When La5YAs6 (space group #12) is calculated with r2SCAN meta-GGA, the density of states within about 0.4 eV of the Fermi level is 0.092 states/eV per atom.
When v_N× in ZrTi3N (space group #221) (35-atom cell, from the pure elements) is calculated with r2SCAN meta-GGA, the defect formation energy is 3.98 eV.
When Cr substituting for Pt in PtCu3 (space group Pm-3m) (1 in 8) is calculated with SCAN+rVV10 (remark: doubtful: the average over energy may be far from the value at the Fermi level itself, and can even change the other way), the density of states within about 0.4 eV of the Fermi level is 0.437 states/eV per atom.
When BaMg2AgGa(100) surface (space group #107) (4.7 Å film) is calculated with optB88-vdW (remark: doubtful), the density of states within about 0.2 eV of the Fermi level is 0.762 states/eV per atom.
We ran r2SCAN+rVV10 on a free-standing 2D crystal of CoC4N2H4Cl2 (space group #65) (2 layers) and found that its net moment is 0.23 μB per atom.
We ran vdW-DF-cx on the (100) surface of ZrNi2Si2 (space group I4/mmm) (7.5 Å film) and found that its work function is 4.41 eV.
When In4P3As(11-20) surface (space group #160) (6.3 Å film) is calculated with r2SCAN+D4, the electron affinity is 4.47 eV.
We ran r2SCAN meta-GGA on Sc substituting for Zr in ZrCuGa (space group F-43m) (1 in 8) and found that its substitution energy is 0.30 eV.